First-principles data

Calculations on a surface Hf atom (bonded to 6 O, and to F of the adsorbate; 1.1 Å below the adsorbate-free surface's top heavy atom) beside reacted hexafluorobutadiene (turned into C4HF6 (with H from the slab, on Hf and O)) on hydroxylated monoclinic HfO2(001), with 7.6 bridging OH per nm² (coverage 0.95 per nm²) with PBEsol ΔSCF on r2SCAN+rVV10 geometries (remark: its lab check passed, but had no case like this; its calibration, in a metal, may not carry over; other products may be lower; less sure for a transition metal in a compound) yield a Hf 4f7/2 binding energy (referenced to the vacuum level of the adsorbate-free surface, calibrated to one measured line) of 20.83 eV.